When S/1T-ZrS2 monolayer (single adatom) is calculated with r2SCAN+rVV10, the shortest interatomic distance to S at the equilibrium adsorption site (lowest in energy) is 2.07 Å, the adatom z coordinate at its ground-state site, with the clean surface's topmost atom at z = 0 is 0.66 Å, the Bader charge in the most favourable adsorption site is -0.52 e and the abs(μ_spin) on the adatom (Hirshfeld, lowest site) is 0.00 μB.